DFT results

Within r²SCAN, Li<sub>2</sub>CaPaF<sub>8</sub> in I-4, tetragonal is found to have a per-atom electron population of the occupied Pa(6d) states of 1.1, a Pa 6d-band center vs. VBM (occupied states) of -7.62 eV, a per-atom electron population of the occupied Pa(5f) states of 1.6, a Pa 5f-band center vs. VBM (occupied states) of -2.51 eV, a per-atom electron population of the occupied F(2p) states of 5.6 and a F 2p-band center vs. VBM (occupied states) of -6.53 eV.
ordered In<sub>0.25</sub>Ga<sub>0.75</sub>Te in P6<sub>3</sub>mc, hexagonal was studied in r2SCAN+rVV10, where its per-atom electron population of the occupied In(5s) states equals 1.1, its In 5s-band center vs. VBM (occupied states) equals -6.13 eV, its per-atom electron population of the occupied In(5p) states equals 1.8, its per-atom electron population of the occupied Ga(4s) states equals 1.2, its Ga 4s-band center vs. VBM (occupied states) equals -7.02 eV and its per-atom electron population of the occupied Ga(4p) states equals 1.9.
Ag<sub>2</sub>BO<sub>2</sub>F in Cmcm, orthorhombic was studied in r²SCAN, where its per-atom electron population of the occupied Ag(4d) states equals 9.8, its Ag 4d-band center vs. VBM (occupied states) equals -2.77 eV, its per-atom electron population of the occupied B(2p) states equals 1.0, its B 2p-band center vs. VBM (occupied states) equals -5.93 eV, its per-atom electron population of the occupied O(2p) states equals 5.0 and its O 2p-band center vs. VBM (occupied states) equals -4.29 eV.
Within r²SCAN, HfNiPdIn in F-43m, cubic is found to have a per-atom electron population of the occupied In(5s) states of 1.1, an E<sub>F</sub>-referenced center of mass of the occupied In 5s partial DOS of -6.75 eV, a per-atom electron population of the occupied In(5p) states of 2.6 and an E<sub>F</sub>-referenced center of mass of the occupied In 5p partial DOS of -3.31 eV.
K3Na2SnBi3 in Ibca was studied in r2SCAN+rVV10, where its per-atom electron population of the occupied K(3p) states equals 6.0, its K 3p-band center vs. VBM (occupied states) equals -14.82 eV, its per-atom electron population of the occupied Sn(5s) states equals 1.4, its Sn 5s-band center vs. VBM (occupied states) equals -7.17 eV, its per-atom electron population of the occupied Sn(5p) states equals 2.5 and its per-atom electron population of the occupied Bi(6s) states equals 1.8.
Within r²SCAN, La3Pt4Al2 in C2/m is found to have a per-atom electron population of the occupied Al(3p) states of 2.0 and an E<sub>F</sub>-referenced center of mass of the occupied Al 3p partial DOS of -3.25 eV.
Na<sub>2</sub>Nb<sub>3</sub>Cl<sub>9</sub> in C2/m, monoclinic was studied in r²SCAN, where its per-atom electron population of the occupied Nb(4d) states equals 3.8, its Nb 4d-band center vs. VBM (occupied states) equals -3.14 eV, its per-atom electron population of the occupied Cl(3p) states equals 5.4 and its Cl 3p-band center vs. VBM (occupied states) equals -4.34 eV.
NaBaAgGeS<sub>4</sub> in I-4, tetragonal was studied in r²SCAN, where its per-atom electron population of the occupied Ag(4d) states equals 9.8, its Ag 4d-band center vs. VBM (occupied states) equals -3.32 eV, its per-atom electron population of the occupied Ba(5p) states equals 6.0, its Ba 5p-band center vs. VBM (occupied states) equals -12.95 eV, its per-atom electron population of the occupied Ge(4s) states equals 1.2 and its Ge 4s-band center vs. VBM (occupied states) equals -10.50 eV.
Within r²SCAN, Cu<sub>2</sub>SBr<sub>2</sub> in C2/m, monoclinic is found to have a per-atom electron population of the occupied Cu(3d) states of 9.7, an E<sub>F</sub>-referenced center of mass of the occupied Cu 3d partial DOS of -1.83 eV, a per-atom electron population of the occupied S(3p) states of 4.4, an E<sub>F</sub>-referenced center of mass of the occupied S 3p partial DOS of -4.31 eV, a per-atom electron population of the occupied Br(4p) states of 5.5 and an E<sub>F</sub>-referenced center of mass of the occupied Br 4p partial DOS of -3.37 eV.
C<sub>12</sub>H<sub>10</sub>Br<sub>2</sub>O<sub>6</sub> in P2<sub>1</sub>/c, monoclinic was studied in r2SCAN+rVV10, where its per-atom electron population of the occupied Br(4p) states equals 4.9 and its Br 4p-band center vs. VBM (occupied states) equals -1.96 eV.
CsBe<sub>2</sub>(HPO<sub>4</sub>)(PO<sub>4</sub>) in P-1, triclinic was studied in r²SCAN, where its per-atom electron population of the occupied Cs(5p) states equals 5.9, its Cs 5p-band center vs. VBM (occupied states) equals -5.64 eV, its per-atom electron population of the occupied H(1s) states equals 0.4, its H 1s-band center vs. VBM (occupied states) equals -7.71 eV, its per-atom electron population of the occupied P(3p) states equals 1.1 and its P 3p-band center vs. VBM (occupied states) equals -5.42 eV.
ScAuGa5 in P4/mmm was studied in r²SCAN, where its per-atom electron population of the occupied Sc(3d) states equals 2.1, its E<sub>F</sub>-referenced center of mass of the occupied Sc 3d partial DOS equals -2.61 eV, its per-atom electron population of the occupied Au(5d) states equals 9.4, its E<sub>F</sub>-referenced center of mass of the occupied Au 5d partial DOS equals -6.31 eV, its per-atom electron population of the occupied Ga(4s) states equals 1.2 and its E<sub>F</sub>-referenced center of mass of the occupied Ga 4s partial DOS equals -6.61 eV.
Within r²SCAN, schuetteite (basic mercury(II) sulfate) in P3<sub>1</sub>, trigonal is found to have a per-atom electron population of the occupied Hg(5d) states of 9.8, a Hg 5d-band center vs. VBM (occupied states) of -5.00 eV, a per-atom electron population of the occupied S(3p) states of 1.2, a S 3p-band center vs. VBM (occupied states) of -6.29 eV, a per-atom electron population of the occupied O(2p) states of 5.0 and an O 2p-band center vs. VBM (occupied states) of -3.07 eV.
Within r²SCAN, WN<sub>2</sub> (tungsten dinitride) in Fd-3m, cubic is found to have a per-atom electron population of the occupied W(5d) states of 3.4, a W 5d-band center vs. VBM (occupied states) of -4.03 eV, a per-atom electron population of the occupied N(2p) states of 4.1 and a N 2p-band center vs. VBM (occupied states) of -2.84 eV.
ScGe (scandium monogermanide) in I4<sub>1</sub>/amd, tetragonal was studied in r²SCAN, where its per-atom electron population of the occupied Sc(3d) states equals 1.9, its E<sub>F</sub>-referenced center of mass of the occupied Sc 3d partial DOS equals -1.88 eV, its per-atom electron population of the occupied Ge(4s) states equals 1.4, its E<sub>F</sub>-referenced center of mass of the occupied Ge 4s partial DOS equals -9.03 eV, its per-atom electron population of the occupied Ge(4p) states equals 3.1 and its E<sub>F</sub>-referenced center of mass of the occupied Ge 4p partial DOS equals -3.07 eV.
Within r2SCAN+U, NiCoO3 in P-1 is found to have a per-atom electron population of the occupied Ni(3d) states of 8.2, a Ni 3d-band center vs. VBM (occupied states) of -2.91 eV, a per-atom electron population of the occupied Co(3d) states of 6.9, a Co 3d-band center vs. VBM (occupied states) of -3.66 eV, a per-atom electron population of the occupied O(2p) states of 5.0 and an O 2p-band center vs. VBM (occupied states) of -3.60 eV.
Within r2SCAN+rVV10, TlNiNpSe<sub>3</sub> in P2<sub>1</sub>/m, monoclinic is found to have a per-atom electron population of the occupied Np(5f) states of 4.1, an E<sub>F</sub>-referenced center of mass of the occupied Np 5f partial DOS of -0.75 eV, a per-atom electron population of the occupied Se(4p) states of 4.5 and an E<sub>F</sub>-referenced center of mass of the occupied Se 4p partial DOS of -2.93 eV.
Ni<sub>2</sub>CoAl in I4/mmm, tetragonal was studied in r²SCAN, where its per-atom electron population of the occupied Ni(3d) states equals 8.9, its E<sub>F</sub>-referenced center of mass of the occupied Ni 3d partial DOS equals -2.19 eV, its per-atom electron population of the occupied Co(3d) states equals 7.8, its E<sub>F</sub>-referenced center of mass of the occupied Co 3d partial DOS equals -2.29 eV, its per-atom electron population of the occupied Al(3p) states equals 2.6 and its E<sub>F</sub>-referenced center of mass of the occupied Al 3p partial DOS equals -4.16 eV.
Pu(IO3)4 in P42/n was studied in r2SCAN+rVV10, where its per-atom electron population of the occupied Pu(6d) states equals 1.3, its Pu 6d-band center vs. VBM (occupied states) equals -4.45 eV, its per-atom electron population of the occupied Pu(5f) states equals 4.7, its Pu 5f-band center vs. VBM (occupied states) equals -0.97 eV, its per-atom electron population of the occupied I(5p) states equals 2.2 and its I 5p-band center vs. VBM (occupied states) equals -5.55 eV.
Ti<sub>2</sub>ON<sub>2</sub> in P1, triclinic was studied in r²SCAN, where its per-atom electron population of the occupied Ti(3d) states equals 2.1, its Ti 3d-band center vs. VBM (occupied states) equals -3.31 eV, its per-atom electron population of the occupied O(2p) states equals 4.9, its O 2p-band center vs. VBM (occupied states) equals -4.08 eV, its per-atom electron population of the occupied N(2p) states equals 4.1 and its N 2p-band center vs. VBM (occupied states) equals -2.57 eV.
Within r²SCAN, Zr<sub>3</sub>Ni<sub>4</sub>Sb<sub>4</sub> in I-42m, tetragonal is found to have a per-atom electron population of the occupied Sb(5p) states of 3.7 and a Sb 5p-band center vs. VBM (occupied states) of -3.02 eV.
Within r²SCAN, CuFe3Cr8S16 in R3m is found to have a per-atom electron population of the occupied Cu(3d) states of 9.7, an E<sub>F</sub>-referenced center of mass of the occupied Cu 3d partial DOS of -2.11 eV, a per-atom electron population of the occupied Fe(3d) states of 6.3, an E<sub>F</sub>-referenced center of mass of the occupied Fe 3d partial DOS of -3.75 eV, a per-atom electron population of the occupied Cr(3d) states of 4.7 and an E<sub>F</sub>-referenced center of mass of the occupied Cr 3d partial DOS of -2.73 eV.
La3RuGa in Pnma was studied in r²SCAN, where its per-atom electron population of the occupied Ga(4s) states equals 1.2, its E<sub>F</sub>-referenced center of mass of the occupied Ga 4s partial DOS equals -5.96 eV, its per-atom electron population of the occupied Ga(4p) states equals 2.2 and its E<sub>F</sub>-referenced center of mass of the occupied Ga 4p partial DOS equals -1.35 eV.
Within r2SCAN+U, SnV<sub>2</sub>WO<sub>8</sub> in Cmmm, orthorhombic is found to have a per-atom electron population of the occupied Sn(5s) states of 0.6, a Sn 5s-band center vs. VBM (occupied states) of -8.19 eV, a per-atom electron population of the occupied Sn(5p) states of 0.8, a Sn 5p-band center vs. VBM (occupied states) of -5.98 eV, a per-atom electron population of the occupied V(3d) states of 3.0 and a V 3d-band center vs. VBM (occupied states) of -2.35 eV.
SrLa<sub>3</sub>P<sub>4</sub> in P2/c, monoclinic was studied in r2SCAN+rVV10, where its per-atom electron population of the occupied La(5d) states equals 2.0, its per-atom electron population of the occupied La(4f) states equals 0.2, its E<sub>F</sub>-referenced center of mass of the occupied La 4f partial DOS equals -0.69 eV, its per-atom electron population of the occupied P(3p) states equals 4.1 and its E<sub>F</sub>-referenced center of mass of the occupied P 3p partial DOS equals -1.02 eV.
Cu2CdSiTeS3 in Cm was studied in r²SCAN, where its per-atom electron population of the occupied Cu(3d) states equals 9.8, its Cu 3d-band center vs. VBM (occupied states) equals -1.85 eV, its per-atom electron population of the occupied Cd(4d) states equals 10, its Cd 4d-band center vs. VBM (occupied states) equals -9.10 eV, its per-atom electron population of the occupied Si(3p) states equals 2.3 and its per-atom electron population of the occupied Te(5s) states equals 1.8.
Ba2MnSi2O7 in P42/mnm was studied in r2SCAN+U, where its per-atom electron population of the occupied Ba(5p) states equals 5.9, its Ba 5p-band center vs. VBM (occupied states) equals -11.24 eV, its per-atom electron population of the occupied Mn(3d) states equals 5.2, its Mn 3d-band center vs. VBM (occupied states) equals -1.86 eV, its per-atom electron population of the occupied Si(3p) states equals 0.9 and its Si 3p-band center vs. VBM (occupied states) equals -4.67 eV.
Within r²SCAN, Ni2InSi in P63/mmc is found to have a per-atom electron population of the occupied Ni(3d) states of 8.9, an E<sub>F</sub>-referenced center of mass of the occupied Ni 3d partial DOS of -2.40 eV, a per-atom electron population of the occupied In(5s) states of 1.1, an E<sub>F</sub>-referenced center of mass of the occupied In 5s partial DOS of -6.54 eV, a per-atom electron population of the occupied In(5p) states of 2.3 and an E<sub>F</sub>-referenced center of mass of the occupied In 5p partial DOS of -4.22 eV.
Within r²SCAN, V<sub>4</sub>Al<sub>41</sub> in F-43m, cubic is found to have a per-atom electron population of the occupied V(3d) states of 4.3, an E<sub>F</sub>-referenced center of mass of the occupied V 3d partial DOS of -1.98 eV, a per-atom electron population of the occupied Al(3p) states of 2.1 and an E<sub>F</sub>-referenced center of mass of the occupied Al 3p partial DOS of -4.26 eV.
Within r2SCAN+U, FeH2P3O10 in P21/c is found to have a per-atom electron population of the occupied O(2p) states of 5.0 and an O 2p-band center vs. VBM (occupied states) of -3.01 eV.
FeNi<sub>5</sub>Cu<sub>2</sub> in I4/mmm, tetragonal was studied in r²SCAN, where its per-atom electron population of the occupied Fe(3d) states equals 6.6, its E<sub>F</sub>-referenced center of mass of the occupied Fe 3d partial DOS equals -3.62 eV, its per-atom electron population of the occupied Ni(3d) states equals 8.8, its E<sub>F</sub>-referenced center of mass of the occupied Ni 3d partial DOS equals -2.18 eV, its per-atom electron population of the occupied Cu(3d) states equals 9.8 and its E<sub>F</sub>-referenced center of mass of the occupied Cu 3d partial DOS equals -3.01 eV.
K3Bi3ZrS8 in R-3m was studied in r2SCAN+rVV10, where its per-atom electron population of the occupied S(3p) states equals 4.8 and its S 3p-band center vs. VBM (occupied states) equals -1.90 eV.